{"formula": "orthorhombic Co5Al6", "sg": "No. 71", "xc": "PET-OMat-S (machine-learned potential)", "Hill shear modulus [GPa]": 97.57, "Hill-averaged Young's modulus [GPa]": 242.3, "ν_VRH": 0.242, "longitudinal wave speed cL in a polycrystal [km s⁻¹]": 7.193, "S-wave velocity of the polycrystalline material [km s⁻¹]": 4.198, "θD^el [K]": 598.1}
{"formula": "monoclinic Ba3HfZr2P6", "sg": "No. 12", "xc": "SevenNet-0 (machine-learned potential)", "Hill shear modulus [GPa]": 28.80, "Hill-averaged Young's modulus [GPa]": 76.05, "ν_VRH": 0.320, "longitudinal wave speed cL in a polycrystal [km s⁻¹]": 4.595, "S-wave velocity of the polycrystalline material [km s⁻¹]": 2.363, "θD^el [K]": 266.9}
{"formula": "monoclinic PtAu3Pd3Al", "sg": "No. 15", "xc": "EAM (force field)", "Hill shear modulus [GPa]": 39.11, "Hill-averaged Young's modulus [GPa]": 108.1, "ν_VRH": 0.382, "longitudinal wave speed cL in a polycrystal [km s⁻¹]": 3.701, "S-wave velocity of the polycrystalline material [km s⁻¹]": 1.617, "θD^el [K]": 217.1}
{"formula": "tetragonal Fe2Ru9Cu", "sg": "No. 123", "xc": "PET-OMat-S (machine-learned potential)", "Hill shear modulus [GPa]": 137.3, "Hill-averaged Young's modulus [GPa]": 345.2, "c11 [GPa]": 361.9, "c12 [GPa]": 171.5, "c13 [GPa]": 173.5, "c33 [GPa]": 370.9}
{"formula": "cubic NiAg7", "sg": "No. 225", "xc": "MACE-MPA-0 (machine-learned potential)", "Hill shear modulus [GPa]": 31.36, "Hill-averaged Young's modulus [GPa]": 84.37, "c11 [GPa]": 113.0, "c12 [GPa]": 79.85, "c44 [GPa]": 47.95, "highest Γ-point phonon frequency of the simulation cell [1/cm]": 172.2}
{"formula": "rhombohedral Ti2Co3Cu", "sg": "No. 166", "xc": "PET-OMat-S (machine-learned potential)", "Hill shear modulus [GPa]": 75.79, "Hill-averaged Young's modulus [GPa]": 198.2, "c11 [GPa]": 291.4, "c12 [GPa]": 117.4, "c13 [GPa]": 117.2, "c33 [GPa]": 260.4}
{"formula": "tetragonal ordered Ba0.8Ca0.2O", "sg": "No. 87", "xc": "rigid-ion Morse (force field)", "Hill shear modulus [GPa]": 32.75, "Hill-averaged Young's modulus [GPa]": 83.73, "c11 [GPa]": 131.6, "c12 [GPa]": 38.29, "c13 [GPa]": 20.70, "c33 [GPa]": 143.6}
{"formula": "tetragonal RbMgNaTe2", "sg": "No. 119", "xc": "PET-MAD-S 1.6 (machine-learned potential)", "Hill shear modulus [GPa]": 8.07, "Hill-averaged Young's modulus [GPa]": 21.03, "c11 [GPa]": 41.59, "c12 [GPa]": 8.55, "c13 [GPa]": 7.70, "c33 [GPa]": 30.40}